Ru2RhCoAl4 in R3m by r2SCAN meta-GGA → computed electronic band gap 0.00 eV
InAlTe3 in P21/c by HSE06 hybrid DFT → computed electronic band gap 1.45 eV
CoNi4Cu5 in C2/m, (100) surface, 12.4 Å film by HSE06 hybrid DFT → computed electronic band gap 0.00 eV
HfZrTi2Se8, 2D form by HSE06 hybrid DFT → computed electronic band gap 0.62 eV